{"compound": "amorphous InGaZnO4", "system": "O atom (bonded to 1 In, 1 Ga and 1 Zn at 1.82 to 2.10 Å), defect-free, quenched sample 6", "method": "LAK on r²SCAN geometries", "remark": "such values missed their lab check; a learned potential made the glass", "electric quadrupole coupling constant C_Q of the O-17 nucleus [MHz]": -2.95}